- K2ZnO2 (Ibam), (010) surface: r²SCAN+rVV10 surface energy σ 0.52 J/m²
- RhPtGe (Pnma), (100) surface: r2SCAN surface energy σ 1.57 J/m²
- AcGaGe (Imma), (101) facet: r2SCAN surface energy σ 0.94 J/m²
- TaTc (Pm-3m), (110) facet: r²SCAN+rVV10 surface energy σ 3.57 J/m²
- BaH2Si (Pnma), (110) facet: r²SCAN+rVV10 surface energy σ 0.66 J/m²
- CsO3Pa (C2/m), (001) facet: r²SCAN+rVV10 surface energy σ 0.40 J/m²
- AcAlO3 (Pm-3m), (210) facet: r2SCAN surface energy σ 1.62 J/m²
- CsTi2Se3S (R-3m), (0001) surface, another cut: PBE surface energy σ 0.42 J/m²
- calcium-intercalated graphite (C6Ca), (0001) facet, another cut of the same face: r²SCAN+rVV10 surface energy σ 0.82 J/m²
- MAX-phase GaNTi2, (10-11) facet: r2SCAN surface energy σ 2.02 J/m²
- AgMgPt8 (Pm), (101) facet: PBE surface energy σ 1.40 J/m²
- BaPd2As2 (P4/mmm), (112) surface: r2SCAN surface energy σ 0.77 J/m²
- BaRh3B2 (P6/mmm), (10-11) surface: PBE surface energy σ 0.95 J/m²
- AuMg3 (P63/mmc), (21-30) facet: r2SCAN surface energy σ 0.98 J/m²
- demicheleite-(I) (BiIS), (001) facet: r²SCAN+rVV10 surface energy σ 0.30 J/m²
- YAuSb (F-43m), (110) surface: r²SCAN+rVV10 surface energy σ 0.61 J/m²
- Au9Mg (P2/m), (110) facet: r2SCAN surface energy σ 0.89 J/m²
- PbPdSr (Pnma), (010) facet: r2SCAN surface energy σ 0.74 J/m²
- Mg2Au (Pnma), (112) surface: r2SCAN surface energy σ 0.95 J/m²
- Rh3Ti (Pm-3m), (110) facet: r2SCAN surface energy σ 2.53 J/m²
- AcSi2Tc4 (Cmmm), (010) facet, another cut of the same face: PBE surface energy σ 1.40 J/m²
- BaAg5 (P6/mmm), (0001) surface: PBE surface energy σ 0.65 J/m²
- Pt3P2 (Ibam), (011) surface: r2SCAN (remark: perhaps lowered by a distortion) surface energy σ 1.16 J/m²
- AcPt2Sn (Pmma), (001) surface: r²SCAN+rVV10 surface energy σ 0.72 J/m²